First-principles data

When Ge₃Si₁₃ (space group Cm, No. 8) (ε_[100] = -2%, uniaxial) is calculated with GGA-PBE (remark: doubtful), the conduction-band effective mass is 0.29 m₀.
When TaNb₂BiO₁₀ (space group Amm2, No. 38) is calculated with GGA-PBE, the conduction-band effective mass is 1.01 m₀.
When cubic strontium zirconium trioxide (at a pressure of 2.5 GPa) is calculated with GGA-PBEsol, the conduction-band effective mass is 0.47 m₀.
When SrCdSn₂O₆ (space group R3, No. 146) is calculated with GGA-PBEsol, the conduction-band effective mass is 0.24 m₀.